r2SCAN gives AuCu3-type USn₃ a Vzz(Sn) of 18.9 ×10²¹ V/m² and an EFG asymmetry parameter η at the Sn site of 0.00.
r2SCAN gives K₃Tl(IO₃)₆ [P1̄] a Vzz(Tl) of -10.6 ×10²¹ V/m² and an EFG asymmetry parameter η at the Tl site of 0.77.
r²SCAN+rVV10 gives BaZr₂Se₄ [Cmcm] a Vzz(Ba) of 6.37 ×10²¹ V/m², an EFG asymmetry parameter η at the Ba site of 0.08, a magnitude of e²qQ/h at the Ba site of 36.4 MHz, a position of the highest-frequency peak in the barium NQR spectrum of 18.2 MHz, a Vzz(Zr) of -3.37 ×10²¹ V/m² and an EFG asymmetry parameter η at the Zr site of 0.89.
r²SCAN+rVV10 gives KCd₃Cl₇·4H₂O [P2₁/m] a Vzz(K) of -1.03 ×10²¹ V/m², an EFG asymmetry parameter η at the K site of 0.41, a magnitude of e²qQ/h at the K site of 1.49 MHz and a position of the highest-frequency peak in the potassium NQR spectrum of 0.768 MHz.
r2SCAN gives Ca3PdIn3Si2 [P-62m] a Vzz(Si) of -5.24 ×10²¹ V/m² and an EFG asymmetry parameter η at the Si site of 0.00.
r²SCAN+rVV10 predicts that Rb₂Au₂ZrSe₄ [C222] has a Vzz(Rb) of -1.48 ×10²¹ V/m², an EFG asymmetry parameter η at the Rb site of 0.42, a magnitude of e²qQ/h at the Rb site of 4.76 MHz, a position of the highest-frequency peak in the rubidium NQR spectrum of 2.45 MHz, a Vzz(Zr) of 1.38 ×10²¹ V/m² and an EFG asymmetry parameter η at the Zr site of 0.02.
r²SCAN+rVV10 predicts that CsLa2CuSeS3 [Cmcm] has a Vzz(Cs) of -4.75 ×10²¹ V/m², an EFG asymmetry parameter η at the Cs site of 0.33, a magnitude of e²qQ/h at the Cs site of 0.394 MHz, a position of the highest-frequency peak in the cesium NQR spectrum of 0.084 MHz, a Vzz(La) of 2.70 ×10²¹ V/m² and an EFG asymmetry parameter η at the La site of 0.18.
r2SCAN gives YMn₂Si₂ [I4/mmm] a Vzz(Si) of 1.93 ×10²¹ V/m² and an EFG asymmetry parameter η at the Si site of 0.00.